Computed values

At the DFT (PBEsol) level, La4Au2Zn3Ag3 (#42) shows a volume per atom of 22.6 Å^3/atom.

At the PET-OMat-S (machine-learned potential) level, SnTaGe2 (#26) (remark: doubtful: it relaxed to a cell whose proportions differ from the given one's by over 8%) shows an enthalpy of formation of 0.30 eV/atom.

At the DFT (PBEsol) level, BaMg5P4 (#164) (+2.25% [1-100] uniaxial strain, lateral dimensions fixed) shows a lowest optical-branch frequency at the BZ center (negative for an imaginary mode) of 71.48 cm⁻¹, an average ε∞ of 9.195 and a mean long-wavelength refractive index of 3.032.

According to DFT-LDA, In3Ga2Al2N7 (#119) has a me* of 0.14 m_e.

According to DFT (PBEsol), GaIn3N3As (#156) has an elastic stiffness constant C44 of 15.10 GPa, a Poisson's ratio (Voigt–Reuss–Hill average) of 0.381, a vL (polycrystal) of 4.657 km/s, a polycrystalline shear wave velocity of 2.044 km/s and a Debye temperature derived from elastic moduli of 267.6 K.

According to MACE-MPA-0 (machine-learned potential), Ca4MgAg (#123) has a lowest optical-branch frequency at the BZ center (negative for an imaginary mode) of 54.78 cm⁻¹.

According to hybrid DFT (HSE06), Nb3NiMo4 (#123) has a volume per atom of 15.6 Å^3/atom.

According to DFT (r2SCAN), C15 NbCo2 (#227) (under uniaxial strain of +1% in the [111] direction) has a lowest optical-branch frequency at the BZ center (negative for an imaginary mode) of -79.53 cm⁻¹.

According to DFT (PBEsol), RbNaMgO2 (C2/c) has a volume per atom of 15.8 Å^3/atom.

At the DFT (r2SCAN) level, Ni3C (#167) (+2.4% biaxial strain in (0001), no Poisson relaxation) shows a lowest optical-branch frequency at the BZ center (negative for an imaginary mode) of 124.9 cm⁻¹.

At the HSE12s level, A15 Mo3Pt (#223) shows a density of states within about 0.4 eV of the Fermi energy of 0.794 states/eV per atom.

According to hybrid DFT (HSE06), HfV2N (P4/nmm) has a lowest optical-branch frequency at the BZ center (negative for an imaginary mode) of -139.9 cm⁻¹.

According to HSE06+D3(BJ), Na2PtBr6 (R-3) has a hole effective mass mh* harmonically averaged over directions of 0.866 m_e, a shear modulus (VRH average) of 10.11 GPa, a Young's modulus E in the Hill approximation of 25.83 GPa, an elastic stiffness constant C11 of 38.43 GPa, an elastic stiffness constant C12 of 15.06 GPa and an elastic stiffness constant C13 of 11.67 GPa.

At the N12 level, ScAlN2 (P4/mmm) shows a volume per atom of 9.7 Å^3/atom.

At the LDA+SOC level, α-Sn (#227) (under uniaxial strain of +1.6% in the [001] direction) shows a density of states within about 0.2 eV of the Fermi energy of 0.093 states/eV per atom.

At the hybrid DFT (HSE06) level, Zn2CdS2Se (P3m1) (remark: doubtful) shows a computed band gap of 0.26 eV.

At the DFT (PBEsol) level, SnGe3RuP4 (#1) shows a vL (polycrystal) of 5.966 km/s, a polycrystalline shear wave velocity of 3.510 km/s and a Debye temperature derived from elastic moduli of 435.8 K.

According to PET-OMAD-S (machine-learned potential), Ca2MgS3 (#164) has a volume per atom of 20.6 Å^3/atom.

According to DFT (PBEsol), TaNb2HfC4 (P3m1) has a lowest optical-branch frequency at the BZ center (negative for an imaginary mode) of 82.12 cm⁻¹.

According to DFT (PBEsol), Ti4RhAg (#123) has a volume per atom of 15.8 Å^3/atom.

According to DFT (PBEsol), Pd3B (P6322) has a density of states within about 0.2 eV of the Fermi energy of 0.341 states/eV per atom.

According to DD-RSH-CAM, Cd2SbI (I-42d) has a computed band gap of 1.62 eV.

According to DFT (r2SCAN), CsLi2AsBr6 (#148) has a crystallographic density Dx of 3.377 g/cm^3, a nearest-neighbor distance averaged over all atoms of 2.771 Å, a unit-cell parameter a of 6.783 Å, a unit cell dimension c of 25.96 Å and a mean distance between the cesium site and the 6 closest atoms of 3.646 Å.

According to BLYP, LaMgNi2Ga2 (#164) (at 3 gigapascals) has a density of states within about 0.2 eV of the Fermi energy of 0.644 states/eV per atom.